With HISS, we obtain for Pd2InTi (P4/mmm) (remark: without LO-TO splitting) a highest zone-center phonon frequency of 245 cm⁻¹.